LDA run on w-BeO:Mg with Mg at 16.7% of cation sites, zero pressure, single Be40Mg8O48 SQS realization, lowest switching path found with all atoms free to move independently, 48 f.u. (remark: not checked against measurements) finished: ferroelectric switching barrier = 46.9 meV per formula unit
r2SCAN ΔSCF on r2SCAN+rVV10 geometries run on hydroxylated SnO2(110) surface of rutile carrying 4.7 terminal plus 4.7 bridging OH per nm², surface O atom (bonded to Sn, and to Si of the adsorbate; accepting an H bond from O; level with the adsorbate-free surface's top heavy atom) beside the adsorbed product of the step O-H* + SiH3(NiPr2) → O-SiH3* + HNiPr2, adsorption density 0.78 nm⁻² (remark: its lab check passed, but had no case like this; the product may have lower forms) finished: binding energy E_b of the oxygen 1s level with respect to the vacuum level of the surface without adsorbates (calibrated to one measured line) = 536.10 eV, oxygen 1s core-electron binding energy shift (ΔCEBE) from the same level in the substrate = 0.09 eV, O 1s XPS shift due to initial-state effects, measured from the substrate's own peak = -0.70 eV, final-state relaxation term in BE(O 1s) − BE(substrate O 1s) = 0.79 eV
transition-state theory with Eckart tunneling on PW6B95-D3(BJ)//ωB97X-D3(BJ) run on exchange reaction SiH3N(CH3)2(g) + TiCl4(g) → SiH2ClN(CH3)2(g) + TiHCl3(g) (remark: not checked against measurements) finished: log10(k_∞/cm³ molecule⁻¹ s⁻¹) at 100 °C = -21.6, log10(k_∞/cm³ molecule⁻¹ s⁻¹) at 200 °C = -20.4, log10(k_∞/cm³ molecule⁻¹ s⁻¹) at 300 °C = -19.6, log10(k_∞/cm³ molecule⁻¹ s⁻¹) at 400 °C = -19.0
HSE06 run on bixbyite In2O3 [Ia-3], As on O's site, net spin 1 μB at charge +4 and 0 μB at charge +3 (remark: it has rearranged away from the named sites; one charge is never the lowest (negative U); the host also self-traps holes; such energies were too low in their lab check) finished: vertical optical emission energy, defect to valence band, charge +3 before capture = 0.48 eV, vertical photoionization energy for hole emission from charge state +4 = 2.38 eV
a mean-field microkinetic model on RPBE//rev-vdW-DF2 (worse than guessing on published processes) run on thermal ALD of Ti5Si3 on Si/Ti-terminated Ti5Si3(0001) from Ti(N(CH3)2)4, then SiH2I2, doses: 10 Pa for 2 s then 100 Pa for 10 s, with 5 s purges (remark: this model missed its lab check; the model has no sink for the precursor's carbon, so any that stays limits growth; etching; that may be false, as this functional puts deposition too far uphill; the amount may depend on the film's assumed reach; etching may be this functional's error) finished: net Si deposition per ALD cycle at 300 °C = -4.8 atoms/nm², net Ti deposition per ALD cycle at 300 °C = -8.1 atoms/nm²
r2SCAN+rVV10 run on Ge(110) with a monolayer of H (one on each outermost Ge atom), etch step (*Ge)(*GeH)2Ge• + XeF2(g) → (*Ge)(*GeH)2GeF + XeF(g) (the dangling bond taking F from XeF2), computational cell spanning 1.36 nm² in the surface plane (remark: not checked against measurements; other bonds change too) finished: overall reaction energy (isolated reactants to isolated products) = -2.34 eV, reaction energy before product desorption (relative to isolated reactants) = -4.69 eV, energy required to desorb the volatile reaction product = 2.35 eV
r²SCAN run on 4H-SiC [P63mc], P on Si's site next to a vacancy of Si, on the hexagonal site of Si and the quasi-cubic site of Si, net spin 3 μB at charge 0 and 2 μB at charge -1, in a metastable form at charge 0 finished: configuration-coordinate difference ΔQ between the q = 0 and q = -1 equilibrium geometries = 0.64 amu^½ Å, maximum atomic displacement between charge states 0 and -1 = 0.07 Å
LC-ωPBE-D3(BJ)/SMD//B3LYP-D4 run on reaction of Si(NH2)F2-NHSiH3 (Si3N4 cluster model) with two HF in water to break the Si–N bond, 1 M pre-complexed etchant, +3 explicit H2O, associative route (remark: this method missed its lab check; in ωB97M-V/SMD it lies below a neighboring minimum, so is no barrier from that side) finished: free energy of the third transition state (2 hydrogen transfers) relative to the isolated reactants at 25 °C = -46.3 kJ mol⁻¹
r2SCAN with semicore states run on amorphous In-Ga oxide (In:Ga = 1:2), O atom (bonded to 1 In and 2 Ga at 1.83 to 2.10 Å), defect-free, quenched sample 8 (remark: such values missed their lab check; a learned potential made the glass) finished: ¹⁷O quadrupole coupling constant (C_Q) = 5.38 MHz
r2SCAN with HSE06 band edges run on LiNbO3-type LiTaO3, substitutional Au impurity at the Ta site (AuTa) (remark: a charge may not be stable) finished: ZPL for capture of a valence-band hole (initial charge state -1) = 2.73 eV, E_rel (h⁺ capture at q = -1) = 1.07 eV, mean phonon energy E_ph for capture of a hole by the -1 charge state = 70 meV, lower-bound estimate of the Huang–Rhys parameter S for hole trapping in charge state -1 = 15.3, ΔE_b (classical, nonradiative hole capture, q = -1) = 0.64 eV, PL FWHM (300 K, hole capture, initial charge -1) = 0.69 eV
PBEsol run on carbon on Si sites in the tetragonal MoSi2(110) / N-terminated WC-type TaN(0001) coincidence interface, 1 solute per 0.71 nm², 4:9 surface unit cell match, twist angle 0.1°, TaN strain 2.8% and 2.5% (remark: the same calculation in r2SCAN missed its lab check; an idealized interface, with no sites tried inside the TaN; the fracture surfaces are metastable) finished: ΔW_sep per solute atom (Rice-Wang), solute on the MoSi2 fracture surface, negative for embrittlement = -1.85 eV
HSE06 run on diamond cubic Si [Fd-3m], Au on Si's site next to interstitial Li, net spin 3 μB at charge +1 and 2 μB at charge 0 (remark: the spin is unsure; such energies were too low in their lab check) finished: vertical emission energy for radiative capture of an electron by the defect in charge state +1 = 0.79 eV, vertical absorption energy for exciting an electron from the defect at charge 0 to the conduction band = 0.99 eV, vertical optical emission energy, defect to valence band, charge 0 before capture = 0.15 eV, vertical photoionization energy for hole emission from charge state +1 = 0.35 eV
harmonic transition-state theory on r2SCAN+rVV10//rev-vdW-DF2 run on reaction Rh(acac)(cod)* → Rh(cyclo[CH2CH2CHCHCH2CHCHCH])(acac)* + H* on Rh(111) precovered with 4.5 C2H5 per nm², 1.57 nm² cell, acac: acetylacetonate, cod: 1,5-cyclooctadiene (remark: the same calculation in rev-vdW-DF2 missed its lab check on clean surfaces' barriers; the slab's lower magnetic state isn't used; may be too fast, as any rise to the separated fragments isn't counted) finished: base-10 logarithm of the forward reaction rate constant in s⁻¹ at 200 °C = 6.0, base-10 logarithm of the forward reaction rate constant in s⁻¹ at 300 °C = 7.2, base-10 logarithm of the forward reaction rate constant in s⁻¹ at 400 °C = 8.0
rev-vdW-DF2 on r2SCAN+rVV10 geometries run on regular-density glassy SiO2 (structure created by bond switching), reaction Si-O + HBr → Si-Br + H-O of one molecule with one Si-O bond, representative scissile bond of 1.6 Å, attacked Si center 4-fold coordinated by O, departing O 2-fold by Si with a bond angle of 155° (remark: not checked against measurements; the glass is a bond-switching model) finished: insertion energy of the intact molecule from the gas phase to a site beside the bond in the empty glass = 0.55 eV
r²SCAN run on amorphous 3:2:1 indium-gallium-zinc oxide, O atom (bonded to 2 Ga and 1 Zn; 2.74 Å from the defect) at an O vacancy (charge +2; the missing O was bonded to 1 In, 1 Ga and 1 Zn; nearest metals Ga at 2.2 Å, In at 2.5 Å, Zn at 2.6 Å, In at 3.1 Å and Ga at 3.5 Å) (remark: not checked against measurements; a learned potential made the glass; without the cell's charged background, about 0.2 eV higher per unit of positive charge; with the core hole its sign may differ) finished: initial-state O 1s core-level binding energy shift relative to the O average in the defect-free film = 0.52 eV, defect-induced initial-state shift in the O 1s binding energy of the same atom = 0.39 eV
LAK on r2SCAN geometries run on O-doped AlAs (F-43m, 3.4×10²⁰ cm⁻³, 1.56% of As sites substituted), neutral dopants in a periodic supercell, lattice constants fixed at the undoped r2SCAN values, 3m site symmetry, without SOC (remark: not checked against measurements; one dopant per cell can't show mixed charge states) finished: number of free charge carriers in the host bands per impurity atom = 0.00
DD-r2SCAN run on wurtzite GaN [P63mc], Ge on Ga's site next to Mn on Ga's site, net spin 4 μB at charge +1 and 5 μB at charge 0 (remark: such values missed their lab check) finished: E(q = +1, R_eq of q = 0) − E(q = +1, R_eq of q = +1) = 0.63 eV, Huang–Rhys factor in charge state +1, starting from the geometry of charge state 0 = 11, effective phonon energy at charge +1, +1/0 configuration coordinate = 54 meV, E(q = 0, R_eq of q = +1) − E(q = 0, R_eq of q = 0) = 0.73 eV, Huang–Rhys factor in charge state 0, starting from the geometry of charge state +1 = 13, effective phonon energy at charge 0, +1/0 configuration coordinate = 53 meV
PBEsol on r2SCAN geometries run on NbSi2 [#180], substitutional Be impurity at the Si site (BeSi) (remark: not checked against measurements) finished: solution energy of Be relative to bulk Be and bulk Si = 0.97 eV
harmonic transition-state theory on RPBE//rev-vdW-DF2 run on the reaction AlCl4* → AlCl3* + Cl* on Al/Cu-terminated η2-CuAl(001) (axes b < c < a) finished: base-10 logarithm of the forward reaction rate constant in s⁻¹ at 200 °C = 12.6, base-10 logarithm of the forward reaction rate constant in s⁻¹ at 300 °C = 12.7, base-10 logarithm of the forward reaction rate constant in s⁻¹ at 400 °C = 12.7, common logarithm of the rate constant of the back reaction in s⁻¹ per site, at 300 °C and unit coverages = 6.7
HSE06 run on V_O–2F complex near the interface of a-Al2O3 on a-SiO2, at a depth of 1.7 Å in amorphous SiO2 from interface 1 (remark: one site in one model; includes a wider rearrangement of the stack; not checked against measurements) finished: reaction energy of passivation with F2 as the atomic reservoir, E_F at midgap of amorphous Al2O3 (negative if exothermic) = -9.16 eV, passivation energy, 2 HF in and H2 out, exothermic < 0, Fermi level at amorphous Al2O3 mid-gap = -3.35 eV
G0W0@ωB97X-D3(BJ)//ωB97X-D3(BJ) run on gaseous RhHCl, name: chlorohydridorhodium (remark: not checked against measurements) finished: ionisation energy of occupied level 7, counted from the highest, degenerate levels grouped = 11.6 eV, ionisation energy of occupied level 8, counted from the highest, degenerate levels grouped = 11.8 eV, ionisation energy of occupied level 9, counted from the highest, degenerate levels grouped = 11.9 eV, ionisation energy of occupied level 10, counted from the highest, degenerate levels grouped = 12.3 eV, ionisation energy of occupied level 11, counted from the highest, degenerate levels grouped = 12.7 eV, ionisation energy of occupied level 12, counted from the highest, degenerate levels grouped = 13.0 eV
r²SCAN run on tetragonal SrTiO3 [I4/mcm], Al on Ti's site next to a vacancy of O, charge +1, on the O site with 2 Ti at 1.96 Å and 4 Sr at 2.76 Å (remark: such values missed their lab check) finished: initial-state O 1s core-level binding-energy shift relative to the perfect crystal, averaged over 4 atoms 2.0 Å from the defect center = -0.08 eV, O 1s XPS binding energy shift from the pristine host (initial-state approximation, one atom 2.9 Å away from the defect center) = -0.03 eV, initial-state O 1s core-level binding energy shift relative to the pristine crystal, averaged over 3 atoms at 3.4 Å from the defect center (lower value of 2 inequivalent site types at that distance) = 0.07 eV, O 1s BE shift vs. defect-free bulk in the initial-state approximation (single atom 3.4 Å from the defect centre, higher-valued of 2 environments at this distance) = 0.11 eV, O 1s XPS binding energy shift from the pristine host (initial-state approximation, one atom 4.7 Å away from the defect center) = 0.18 eV, O 1s XPS binding energy shift from the pristine host (initial-state approximation, one atom 5.0 Å away from the defect center) = 0.70 eV
r2SCAN+rVV10 on rev-vdW-DF2 geometries run on unmodified RuO2 (110) surface, ordered monolayer of the amine C18H39N (R-NH2 → RNH2*, R = octadecyl), molecular coverage 5.1 nm⁻², 2 per periodic cell (remark: not checked against measurements; r2SCAN+rVV10's magnetism here may be an artefact; without spin, though the layer may be magnetic) finished: ΔE_rxn per molecule (vs uncoated surface + gas, negative if favourable) = -2.84 eV
r²SCAN run on bcc Mo Σ3 (111)[1-10] symmetric tilt grain boundary containing Ca solute, substitutional at the most open Mo site, one solute per 0.69 nm² (remark: this method missed its lab check) finished: solute segregation energy, referenced to a substitutional site in bulk Mo (negative values favour segregation) = -1.29 eV
r2SCAN on HSE06 geometries run on monoclinic HfO2 [#14], W-Sn pair (WHf–SnHf), charge 0, spin 1, about C1 symmetry, nucleus: W with 7 O at 2.02 to 2.19 Å, part of the defect and with the most spin (remark: transition-metal guests' couplings missed their lab check; the orbital term is left out, and may be large; the isotropic part lacks core polarization; in a test radical the isotropic part was over 25% off the all-electron value) finished: ¹⁸³W anisotropic HFCC (A∥ − A_iso)/2 = -8.26 MHz
HSE06 run on MgO, vacancy-Al pair (VMg–AlMg), charge 0, spin 1/2, about Cs symmetry, nucleus: Mg with 6 O at 2.04 to 2.14 Å, 2.14 Å from the atom with the most spin, mean of 2 alike (remark: HSE06, which gave the structure, may spread the hole too far; its structure isn't quite that of the measured centre; the isotropic part lacks core polarization) finished: magnesium-25 hyperfine interaction along the principal axis of weakest coupling = 1.57 MHz, principal value of A(²⁵Mg) with the second-largest magnitude = 2.23 MHz, principal value of A(²⁵Mg) with the greatest magnitude = 2.28 MHz
harmonic transition-state theory on RPBE//rev-vdW-DF2 run on decomposition of Si3H8* to SiH3SiHSiH3* + H* over silicon-terminated TaSi2(10-12) with preadsorbed fluorine (15.7 atoms/nm²), 1.53 nm² of surface per periodic cell (remark: the layer has a lower arrangement that the search missed; the surface itself rearranges; counts from the reactant's rearranged layer; the top may be too high, as its layer is in a higher form than the reactant's; the search may have missed a lower arrangement of the layer; may include a further rebuilding of the surface) finished: log10 of the reactive sticking probability at 300 °C, assuming no blocking by the layer = -29.2
LAK on r2SCAN geometries run on amorphous Ga-Zn oxide (Ga:Zn = 1:5), Zn atom (bonded to 4 O at 1.92 to 1.99 Å), defect-free, quenched sample 5 (remark: such values missed their lab check; a learned potential made the glass) finished: C_Q(⁶⁷Zn) = 11.0 MHz
r²SCAN run on ZnSe [#216], Fe_Zn at the Se core of the 30° Shockley partial dislocation, Burgers vector 1/6⟨112⟩, line direction ⟨110⟩, glide plane (111), lowest-energy core found, one defect per 16.0 Å of line finished: shortest interatomic distance from Fe in the bulk crystal (charge state 0) = 2.46 Å, Löwdin charge of Fe in the bulk, charge state 0 = 1.00 e, Hirshfeld magnetic moment of Fe in the bulk in charge state 0 = 3.48 Bohr magnetons, defect-induced volume change upon relaxation in the bulk, charge 0 = 0.8 Å^3
ωB97X-D3(BJ) run on gas-phase oxidative addition TaHCp2 + SiH4 → TaH2(SiH3)Cp2 finished: Hirshfeld partial charge on Ta in the reaction product = 0.25 e
r2SCAN-D4//ωB97X-D3(BJ) run on intermediate of the gas-phase reaction Hf(CH3O)(MeCp)2(CH3) + HOSiH2OSiH2OH → Hf(OSiH2OSiH2OH)(CH3O)(MeCp)(CH3) + MeCpH, singlet, whose only reacting bonds are the old H-O and the new H-C; path: direct proton transfer from the second OH; second reactant: a molecular model of a pair of neighbouring silanols; surface modeled: silica; MeCpH: 1-methylcyclopentadiene (remark: not checked against measurements) finished: enthalpy relative to the separated reactants at 298 K = -70.3 kJ mol⁻¹
r2SCAN molecular dynamics run on bare amorphous InGaZnO4, one impact of a neutral 15 eV Ar atom, perpendicular incidence, aimed 0.1 Å off the highest In atom, path 1.69 Å from O (at the top) and 0.10 Å from In (1.2 Å below the top), substrate at 0 K, depths from the host's highest atom, positive downward, negative above (remark: one trajectory, not a mean; a learned potential made the glass) finished: projectile depth d(t = 1.3 fs) = -2.94 Å, projectile depth d(t = 8.9 fs) = -2.29 Å, projectile depth d(t = 16.6 fs) = -1.64 Å, projectile depth d(t = 24.6 fs) = -1.00 Å, projectile depth d(t = 34.4 fs) = -0.47 Å, projectile depth d(t = 38.1 fs) = -0.44 Å